Simulation summary

[HSE06 hybrid DFT] monoclinic ZrO2, defect pair of an O-site vacancy and a substitutional Cl impurity at the O site, charge -2, spin 1/2, on the O site with 4 Zr at a mean 2.21 Å and the O site with 3 Zr at a mean 2.09 Å, about C1 symmetry, nucleus: Zr with 6 O at 2.08 to 2.28 Å, 3.28 Å from the atom with the most spin (remark: hardly checked against measurements for such a metal; the orbital term is left out, and may be large; the isotropic part lacks core polarization): b(⁹¹Zr) (axial hf coupling, A∥ = a + 2b) = 4.31 MHz
[PBEsol on HSE06 geometries] ordered Hf0.5Zr0.5O2 (space group Pc, #7), oxygen–hafnium divacancy, polar orthorhombic phase, Hf and Zr in alternate (001) planes, charge -3, spin 1/2, on the O site with 2 Hf and 1 Zr at a mean 2.11 Å, about C1 symmetry, nucleus: Zr with 6 O at 2.02 to 2.28 Å, with the most spin (remark: hardly checked against measurements for such a metal; the orbital term is left out, and may be large; the isotropic part lacks core polarization): b(⁹¹Zr) (axial hf coupling, A∥ = a + 2b) = -12.7 MHz